Computed values

V4AgGaC2 (P-6m2), N substituting for C, 1 in 8 by HSE06 hybrid DFT -> N(E) within ~0.4 eV of EF 0.406 states/eV per atom
CaScAsO (Pmma, No. 51), neutral As-on-Ca antisite defect, 32-atom supercell, referenced to the pure elements by r2SCAN meta-GGA -> energy of formation 5.38 eV
Sn2TeS6 (P-31m, No. 162), nanosheet, 4-layer by HSE06+D3 -> calculated bandgap energy 1.58 eV
Cr3Si4 (110) surface (I4/mmm, No. 139), 10.7 Å thick film by mBEEF -> N(E) within ~0.2 eV of EF 0.471 states/eV per atom